Ag1 Rb1 S2 Se1 Zr1 (space group P21/m), gap: HSE06, wavelength: 589, thickness: 500 by r2SCAN with independent particles and HSE06's gap, at long wavelengths → long-wavelength refractive index (IPA) 2.53, long-wavelength birefringence in the independent-particle approximation 0.312
normal spinel magnesium orthostannate (space group Fd-3m), gap: HSE06, wavelength: 589, thickness: 500 by r2SCAN with independent particles and HSE06's gap, at long wavelengths → long-wavelength refractive index (IPA) 1.82, long-wavelength birefringence in the independent-particle approximation 0.000
Ca12 H2 O33 Ti11 (space group P1), gap: HSE06, wavelength: 589, thickness: 500 by r2SCAN+U with independent particles and HSE06's gap, at long wavelengths → long-wavelength refractive index (IPA) 2.16, long-wavelength birefringence in the independent-particle approximation 0.021
As4 Mg11 Se5 (space group I-4m2), gap: HSE06, wavelength: 589, thickness: 500 by r2SCAN with independent particles and HSE06's gap, at long wavelengths → long-wavelength refractive index (IPA) 2.38, long-wavelength birefringence in the independent-particle approximation 0.021
Os1 Ru1 Si4 (space group Cmce), gap: HSE06, wavelength: 589, thickness: 500 by r2SCAN with independent particles and HSE06's gap, at long wavelengths → long-wavelength refractive index (IPA) 3.96, long-wavelength birefringence in the independent-particle approximation 0.135
Ba7 O24 Pb6 Sr1 Ti2 (space group R32), gap: HSE06, wavelength: 589, thickness: 500 by r2SCAN with independent particles and HSE06's gap, at long wavelengths → long-wavelength refractive index (IPA) 2.30, long-wavelength birefringence in the independent-particle approximation 0.020
FeGaAlSe4 (space group I-4), gap: HSE06, wavelength: 589, thickness: 500 by r2SCAN with independent particles and HSE06's gap, at long wavelengths → long-wavelength refractive index (IPA) 2.31, long-wavelength birefringence in the independent-particle approximation 0.011
orthorhombic CaGe2O5, gap: HSE06, wavelength: 589, thickness: 500 by r2SCAN with independent particles and HSE06's gap, at long wavelengths → long-wavelength refractive index (IPA) 1.86, long-wavelength birefringence in the independent-particle approximation 0.068
Cu3PS4 (space group Pmn21), gap: HSE06, wavelength: 589, thickness: 500 by r2SCAN with independent particles and HSE06's gap, at long wavelengths → long-wavelength refractive index (IPA) 2.79, long-wavelength birefringence in the independent-particle approximation 0.064
Cl28 Tl4 U1 Y7 (space group P1), gap: HSE06, wavelength: 589, thickness: 500 by r2SCAN+rVV10 with independent particles and HSE06's gap, at long wavelengths → long-wavelength refractive index (IPA) 1.86, long-wavelength birefringence in the independent-particle approximation 0.042
Fe3 O8 Rh1 Zn2 (space group R-3m), gap: HSE06, wavelength: 589, thickness: 500 by r2SCAN+U with independent particles and HSE06's gap, at long wavelengths → long-wavelength refractive index (IPA) 2.25, long-wavelength birefringence in the independent-particle approximation 0.078